amorphous La64Sr36 oxide by r²SCAN with HSE06's shift (remark: a learned potential made the glass) => computed optical gap E_opt from Tauc extrapolation 4.40 eV, refractive index at 633 nm 1.978
a-AlLaON (33 at.% Al, 12.2 at.% La, 29.1 at.% O and 25.8 at.% N) by r²SCAN with HSE06's shift (remark: a learned potential made the glass) => computed optical gap E_opt from Tauc extrapolation 3.98 eV, refractive index at 633 nm 2.045